DFT results

1. Zr₂Hf₂SeS₄Te₃ (space group Pm): rVV10 (remark: doubtful: the cell and its end members may not have kept one structure) energy of mixing from Hf2Zr2S5Te3 and Hf2Zr2Se5Te3 in the Pm structure -0.644 meV/atom